Task: estimate the PBEsol result for Hg substituting for Zn in Mg3Sc2Au2Zn (space group P-4m2) (1 in 4).
Answer: density of states within about 0.4 eV of the Fermi energy 0.492 states/eV per atom

Task: estimate the PBEsol result for Sb_{Co} in MnCo2Al (space group #225) (1 out of 16).
Answer: density of states within about 0.4 eV of the Fermi energy 0.558 states/eV per atom, spin polarisation in the vicinity of the Fermi level 59.45 %, net spin magnetization integrated over the cell 34 μ_B and largest local spin magnetic moment μ_spin 2.720 μ_B